a regular C-C bond with added H and OH near the interface of SiO2 on the polar faces of 4H-SiC (model 4) (in the 4H-SiC, 1.1 Å away from interface 1 with SiO2, Si face (0001)) was studied in HSE06 (remark: one site in one model), where its net spin magnetic moment in charge state 0 equals 0.00 Bohr magnetons.